According to PBEsol, a neutral Ge-on-Ga antisite in Y3RuGa3Ge2 (P31m) (27-atom cell, from the pure elements) has a ΔEf of 0.09 eV.

According to PBEsol, RuAl12 (Im-3) has a K0 of 100 GPa.